hexagonal Mo3O8Zn2 in P63mc; r2SCAN+U; four-phonon contribution to the total scattering rate of heat-carrying phonons at 300 K (BTE, r2SCAN+U) 4.8 %
trigonal Li6Mg7Ni12O27Ta2 in P-3m1, temperature: 300; r2SCAN+U; four-phonon contribution to the total scattering rate of heat-carrying phonons at 300 K (BTE, r2SCAN+U) 3.3 %; mean free path at which the normalized cumulative κ_ph reaches 0.5 at 300 K in r²SCAN+U BTE calculations 91.8 nm
monoclinic Lu5Mo2O12 in C2, temperature: 300; r2SCAN+U; four-phonon contribution to the total scattering rate of heat-carrying phonons at 300 K (BTE, r2SCAN+U) 4.5 %; mean free path at which the normalized cumulative κ_ph reaches 0.5 at 300 K in r²SCAN+U BTE calculations 41.4 nm
triclinic Mg13Ni10O24 in P-1, temperature: 300; r2SCAN+U; four-phonon contribution to the total scattering rate of heat-carrying phonons at 300 K (BTE, r2SCAN+U) 3.1 %; mean free path at which the normalized cumulative κ_ph reaches 0.5 at 300 K in r²SCAN+U BTE calculations 229.1 nm
rhombohedral HgNiO2 in R-3m, temperature: 300; r2SCAN+U; four-phonon contribution to the total scattering rate of heat-carrying phonons at 300 K (BTE, r2SCAN+U) 8.8 %; mean free path at which the normalized cumulative κ_ph reaches 0.5 at 300 K in r²SCAN+U BTE calculations 61.9 nm
orthorhombic Cu2O5Pd3 in Cccm, temperature: 300; r2SCAN+U; four-phonon contribution to the total scattering rate of heat-carrying phonons at 300 K (BTE, r2SCAN+U) 10.0 %; mean free path at which the normalized cumulative κ_ph reaches 0.5 at 300 K in r²SCAN+U BTE calculations 185.2 nm; increase in κ_L for isotopically pure versus natural material at 300 K in r2SCAN+U 6.4 %
tetragonal FeO6Ra2W in I4/mmm, temperature: 300; r2SCAN+U; four-phonon contribution to the total scattering rate of heat-carrying phonons at 300 K (BTE, r2SCAN+U) 5.8 %; mean free path at which the normalized cumulative κ_ph reaches 0.5 at 300 K in r²SCAN+U BTE calculations 35.2 nm
Mg4NiO5 in R-3m, temperature: 300; r2SCAN+U; four-phonon contribution to the total scattering rate of heat-carrying phonons at 300 K (BTE, r2SCAN+U) 9.6 %; mean free path at which the normalized cumulative κ_ph reaches 0.5 at 300 K in r²SCAN+U BTE calculations 16.6 nm; increase in κ_L for isotopically pure versus natural material at 300 K in r2SCAN+U 10.1 %
rhombohedral ordered W0.5Mo0.5F3 in R-3, temperature: 300; r2SCAN+U+rVV10; four-phonon contribution to the total scattering rate of heat-carrying phonons at 300 K (BTE, r2SCAN+U) 12.8 %; mean free path at which the normalized cumulative κ_ph reaches 0.5 at 300 K in r²SCAN+U BTE calculations 17.2 nm
monoclinic CuO, temperature: 300; r2SCAN+U; four-phonon contribution to the total scattering rate of heat-carrying phonons at 300 K (BTE, r2SCAN+U) 7.5 %; mean free path at which the normalized cumulative κ_ph reaches 0.5 at 300 K in r²SCAN+U BTE calculations 69.1 nm
orthorhombic Mg2NiO3 in Immm, temperature: 300, grain: 20; r2SCAN+U; four-phonon contribution to the total scattering rate of heat-carrying phonons at 300 K (BTE, r2SCAN+U) 5.9 %; mean free path at which the normalized cumulative κ_ph reaches 0.5 at 300 K in r²SCAN+U BTE calculations 154.4 nm
MnV5Cl12 in P-3m1, temperature: 300; r2SCAN+U+rVV10; four-phonon contribution to the total scattering rate of heat-carrying phonons at 300 K (BTE, r2SCAN+U) 10.0 %; mean free path at which the normalized cumulative κ_ph reaches 0.5 at 300 K in r²SCAN+U BTE calculations 32.5 nm
monoclinic Na2NiO4Pb in C2/c, temperature: 300; r2SCAN+U; four-phonon contribution to the total scattering rate of heat-carrying phonons at 300 K (BTE, r2SCAN+U) 10.6 %; mean free path at which the normalized cumulative κ_ph reaches 0.5 at 300 K in r²SCAN+U BTE calculations 45.6 nm
tetragonal F6Fe2V in P42/mnm, temperature: 300, grain: 50; r2SCAN+U; four-phonon contribution to the total scattering rate of heat-carrying phonons at 300 K (BTE, r2SCAN+U) 12.1 %; mean free path at which the normalized cumulative κ_ph reaches 0.5 at 300 K in r²SCAN+U BTE calculations 22.5 nm; κ_L/κ_L,bulk for 50 nm grains at 300 K (r2SCAN+U) 64 %
rhombohedral Mg4O5V in R-3m, temperature: 300; r2SCAN+U; four-phonon contribution to the total scattering rate of heat-carrying phonons at 300 K (BTE, r2SCAN+U) 10.6 %; mean free path at which the normalized cumulative κ_ph reaches 0.5 at 300 K in r²SCAN+U BTE calculations 23.6 nm; increase in κ_L for isotopically pure versus natural material at 300 K in r2SCAN+U 9.5 %
CuPtO2 in Pmna, temperature: 300; r2SCAN+U; four-phonon contribution to the total scattering rate of heat-carrying phonons at 300 K (BTE, r2SCAN+U) 13.8 %; mean free path at which the normalized cumulative κ_ph reaches 0.5 at 300 K in r²SCAN+U BTE calculations 193.5 nm